First-principles data

| compound | system | functional | remark | result |
|---|---|---|---|---|
| Mo((CH3)3CN)2Cl2 adsorbed on Mo(110) precovered with 9.1 CO per nm² | 1.75 nm² cell | optB88-vdW//rev-vdW-DF2 | the same calculation in rev-vdW-DF2 missed its lab check on clean surfaces; the surface itself rearranges; the layer rearranges into a higher form than its reference, and a lower one may exist; it may split as it lands; a ligand has nearly left the adsorbed molecule; an adsorbed state may be short-lived | change in adsorption energy relative to the clean surface (positive = weaker binding) 3.05 eV |
| α-quartz GeO2 | Hf–F defect pair (Hf_Ge–F_O), charge 0, spin 1/2, about C1 symmetry, nucleus: O with 2 Ge at 1.74 to 1.75 Å, 1.75 Å from the atom with the most spin | PBEsol on HSE06 geometries | this charge is never the stable one | isotropic part of the ¹⁷O hyperfine tensor -33.1 MHz; anisotropic part b of the ¹⁷O hyperfine interaction (A∥ = a_iso + 2b) -14.2 MHz; ¹⁷O quadrupole coupling constant -7.28 MHz; Voronoi spin population of the atom 0.085 electrons |